compound	space group	case	functional	remark	electron band mass [m₀]
Li2Sr2CTe	Pmn21	+1.6% uniaxial strain along [100]	PBE	doubtful	0.23
BrF3	Cmc21	-0.5% biaxial strain in the (001) plane	r2SCAN+D3(BJ)	-	1.44
Al2Ga2P3As	Pm	-1.6% uniaxial strain along [100]	LDA	-	0.29
strontium aluminum tin oxide (SrAl2SnO6)	I-42m	under 6 GPa	PBEsol	-	0.33
KScZr2O6	P4/mmm	-	PBE	doubtful	0.89
pyrochlore Pb2Ta2O7	-	-	mBJ	-	0.96
Sc4GaN5	R-3m	on the lattice of Sc4InN5	LDA	doubtful: the gap is so narrow that the bands may be inverted	0.30
strontium lanthanum ruthenium oxide (Sr2LaRuO6)	R-3	-	r2SCAN	not the ground state	0.89
rubidium gold selenide (RbAu3Se2)	P-3m1	-	revPBE	-	0.33
lutetium indium gallium oxide (LuInGa2O6)	P-3m1	with the lattice vectors of ScInGa2O6	r2SCAN	-	0.31
ordered Sn0.75Ge0.25O2	C2/m	+1.5% biaxial strain parallel to (001)	PBEsol	-	0.17
strontium hafnium titanium oxide (Sr2HfTiO6)	Amm2	-	PBEsol	doubtful	2.14
lead titanium tin oxide (Pb2TiSnO6)	P4/mmm	-	PBEsol	doubtful	0.71
Hf2Zr2S3Se5	P3m1	+2% biaxial strain in the (0001) plane	r2SCAN	-	0.55
ordered Mg0.75Zn0.25O	P3m1	-	PBE+D4	-	0.31
CO2	P6222	-	r2SCAN	-	1.23